Na2Au in No. 140 | phonons alone in PBEsol, at 300 K | mean free path of electrons at 300 K: 33.3 nm